{"compound": "C3H4N9O3Rb", "space_group": "P-1", "method": "r2SCAN+rVV10 shifted to the HSE06 gap", "onset of direct absorption at 1 per μm [eV]": 3.65, "calculated onset above band gap [eV]": 0.02, "onset of direct absorption at 10 per μm [eV]": 5.05, "direct absorption at 589 nm [per μm]": 0.00, "efficiency of an ideal solar cell 0.5 μm thick by direct absorption [%]": 0.6}
{"compound": "GdBiO2S", "space_group": "P3m1", "method": "r2SCAN shifted to the HSE06 gap", "onset of direct absorption at 1 per μm [eV]": 3.78, "calculated onset above band gap [eV]": 0.43, "onset of direct absorption at 10 per μm [eV]": 3.83, "direct absorption at 589 nm [per μm]": 0.00, "efficiency of an ideal solar cell 0.5 μm thick by direct absorption [%]": 0.3}
{"compound": "UCs2F6", "space_group": "P-3m1", "method": "r2SCAN+U shifted to the HSE06 gap", "onset of direct absorption at 1 per μm [eV]": 6.13, "calculated onset above band gap [eV]": 2.55, "onset of direct absorption at 10 per μm [eV]": 6.52, "direct absorption at 589 nm [per μm]": 0.00, "efficiency of an ideal solar cell 0.5 μm thick by direct absorption [%]": 0.0}
{"compound": "Sn2Tl2Si2O7", "space_group": "P-3m1", "method": "r2SCAN shifted to the HSE06 gap", "onset of direct absorption at 1 per μm [eV]": 3.70, "calculated onset above band gap [eV]": 0.67, "onset of direct absorption at 10 per μm [eV]": 4.03, "direct absorption at 589 nm [per μm]": 0.00, "efficiency of an ideal solar cell 0.5 μm thick by direct absorption [%]": 0.4}
{"compound": "Li2NiSnO4", "space_group": "I-4m2", "method": "r2SCAN+U shifted to the HSE06 gap", "onset of direct absorption at 1 per μm [eV]": 4.15, "calculated onset above band gap [eV]": 0.61, "onset of direct absorption at 10 per μm [eV]": 5.15, "direct absorption at 589 nm [per μm]": 0.00, "efficiency of an ideal solar cell 0.5 μm thick by direct absorption [%]": 0.0}
{"compound": "U3CuO10", "space_group": "P-1", "method": "r2SCAN shifted to the HSE06 gap", "onset of direct absorption at 1 per μm [eV]": 3.57, "calculated onset above band gap [eV]": 0.33, "onset of direct absorption at 10 per μm [eV]": 4.18, "direct absorption at 589 nm [per μm]": 0.00, "efficiency of an ideal solar cell 0.5 μm thick by direct absorption [%]": 1.2}
{"compound": "ScKCl4", "space_group": "Pbcn", "method": "r2SCAN+rVV10 shifted to the HSE06 gap", "onset of direct absorption at 1 per μm [eV]": 5.64, "calculated onset above band gap [eV]": 0.10, "onset of direct absorption at 10 per μm [eV]": 5.71, "direct absorption at 589 nm [per μm]": 0.00, "efficiency of an ideal solar cell 0.5 μm thick by direct absorption [%]": 0.0}
{"compound": "zirconium diphosphate (ZrP2O7)", "space_group": "P2_1/c", "method": "r2SCAN shifted to the HSE06 gap", "onset of direct absorption at 1 per μm [eV]": 6.54, "calculated onset above band gap [eV]": 0.19, "onset of direct absorption at 10 per μm [eV]": 6.78, "direct absorption at 589 nm [per μm]": 0.00, "efficiency of an ideal solar cell 0.5 μm thick by direct absorption [%]": 0.0}